Q: What does r²SCAN give for a neutral aluminum-on-indium antisite (Al_In) in InAl4P5 (indium aluminum phosphide) (I-4m2, No. 119) (50-atom simulation cell, with respect to the elemental phases)?
A: The ΔE_f is -0.84 eV.

Task: estimate the N12 result for FeNiGe (iron nickel germanide) (P63/mmc, No. 194) (remark: not the ground state).
Answer: DOS near E_F (about ±0.2 eV) 1.135 states/eV per atom, spin polarisation in the vicinity of the Fermi level -55.16 % and maximum atom-resolved spin moment 2.107 μ_B

Q: What does r2SCAN+rVV10 give for the (101) surface of RhNi2Al3 (P4/mmm) (13.8 Å film)?
A: The DOS near E_F (about ±0.2 eV) is 0.425 states/eV per atom.

Task: estimate the MS-PBEl result for HgTl4S2 (mercury thallium sulfide) (P-1, No. 2).
Answer: calculated VBM–CBM gap 0.45 eV

Task: estimate the HSE result for the (110) surface of RuPtZnAl (F-43m) (4.2 Å film) (remark: doubtful: it includes the strain energy of another functional's geometry).
Answer: γ_surf 2.12 J/m2

Q: What does r2SCAN+SOC give for the (100) surface of Au4Cu3 intermetallic (I4/mmm, No. 139) (7.3 Å thick film) (remark: doubtful: it includes the strain energy of another functional's geometry)?
A: The γ_surf is 1.28 J/m2.

Q: What does AM05 give for a slab cut parallel to the (001) plane of In6GaBi2 intermetallic (~8 Å thick, indexed on the ordered crystal's axes, outermost In replaced by Sn)?
A: The WF is 3.73 eV.

Q: What does DFT-LDA give for the (010) surface of RbK2Cl3 (rubidium potassium chloride) (Immm, No. 71) (6.4 Å thick film)?
A: The ionization potential is 6.32 eV.

Q: What does r²SCAN give for Cd substituting for Ag in BaAgTeF (P4/nmm) (25% Cd)?
A: The a is 4.567 angstrom, the c-axis length is 9.930 angstrom, the doped-site bond distance d_avg, averaged over the 8 nearest neighbours is 3.137 angstrom and the change in cell volume per atom is 3.247 %.

Task: estimate the r2SCAN+SOC result for a neutral indium vacancy (V_In) in HfTiInAl intermetallic (P4mm, No. 99) (supercell size: 32 atoms).
Answer: DOS near E_F (about ±0.4 eV) 0.746 states/eV per atom

Q: What does r2SCAN-L give for a neutral platinum vacancy (V_Pt) (next to 5 Pt, 4 Sc and 3 Si) in Sc3Pt7Si4 (scandium platinum silicide) (P-1, No. 2) (supercell size: 28 atoms)?
A: The DOS near E_F (about ±0.4 eV) is 0.473 states/eV per atom.

Q: What does HSE give for lead on the indium site (Pb_In) in Ni2AuIn2 intermetallic (P4/mbm, No. 127) (1/12 substitution)?
A: The ΔE_sub is 0.59 eV.

Task: estimate the r²SCAN result for the (001) surface of Ag2Te3 (silver telluride) (Immm, No. 71) (9.9 Å thick film).
Answer: mean nearest-neighbour (NN) spacing 2.775 angstrom, z_max − z_min of the slab's atomic positions 8.927 angstrom and minimum distance between any two atoms 2.715 angstrom

Task: estimate the HSE result for Mg2BeS2Se (I4mm, No. 107).
Answer: calculated VBM–CBM gap 2.72 eV

Task: estimate the GGA-PBEsol result for Pt4AuCu intermetallic (P4/mmm, No. 123).
Answer: DOS near E_F (about ±0.4 eV) 1.102 states/eV per atom

Q: What does SOGGA give for Ta2Pt2SiGe (Pm, No. 6)?
A: The DOS near E_F (about ±0.4 eV) is 0.326 states/eV per atom and the mixing energy relative to TaPtGe and TaPtSi in the P21/m structure is 7.710 meV/atom.

Q: What does r²SCAN give for yttrium on the zirconium site (Y_Zr) in Zr2TiAl intermetallic (Fm-3m, No. 225) (1/16 substitution)?
A: The DOS near E_F (about ±0.4 eV) is 0.721 states/eV per atom, the spin polarisation in the vicinity of the Fermi level is -14.36 %, the net spin magnetic moment per cell is 21.85 μ_B and the maximum atom-resolved spin moment is 1.784 μ_B.

Task: estimate the HSE result for a neutral zinc vacancy (V_Zn) (8-fold site) in Sr3YZn4 intermetallic (P4/mmm, No. 123) (32-atom simulation cell, with respect to the elemental phases) (remark: doubtful: it includes the strain energy of another functional's geometry).
Answer: ΔE_f 0.49 eV

Task: estimate the GGA-PBEsol result for HgPbSSe (P2/m).
Answer: harmonic average of the effective mass of holes over crystal directions 0.664 mₑ

Q: What does GGA-PBEsol give for Hg substituting for Zn in CdZnSeTe (I212121) (1 in 8)?
A: The ΔE_sub is 0.76 eV.

Task: estimate the HSE result for a slab cut parallel to the (100) plane of PdAg4Sn intermetallic (~9 Å thick, indexed on the ordered crystal's axes, outermost Ag replaced by Ni).
Answer: WF 4.73 eV

Q: What does r2SCAN+rVV10 give for lithium on the silicon site (Li_Si) in Lu2SiO5 (P21/c, No. 14) (1/4 substitution)?
A: The net spin magnetic moment per cell is 3 μ_B and the maximum atom-resolved spin moment is 0.715 μ_B.

Q: What does GGA-PBEsol give for the (11-20) surface of WTi2VC4 (tungsten titanium vanadium carbide) (R3m, No. 160) (7.5 Å thick film)?
A: The calculated VBM–CBM gap is 0.00 eV.

Q: What does N12 give for the (100) surface of plattnerite (PbO2) (7.5 Å thick film)?
A: The electron affinity is 6.99 eV.